Compound & Space group & Case & Method & Strain energy per atom [meV per atom] & Mean biaxial stress (tension positive) [GPa] \\
\hline
BCo2 & No. 140 & -0.8% biaxial strain in the (001) plane & MACE-MPA-0 (machine-learned potential) & 1.594 & -3.778 \\